Computed values

[MACE-MPA-0+D3(BJ) (machine-learned potential)] ScIn2GaO6 in Cm, neutral H interstitial, 30-atom cell, from the pure elements: defect formation enthalpy ΔHf = -0.74 eV